Compound, Space group, Case, Theory, Remark, Specific surface energy [J/m²]
C54 TiSi2, Fddd, "(100) surface, 4.8 Å film", PET-MAD-S 1.6 (machine-learned potential), -, 2.1
TiNiSi2, "Pmn21, orthorhombic", "(100) facet, 9.5 Å thick film", revPBE, doubtful: it includes the strain energy of another functional's geometry, 1.2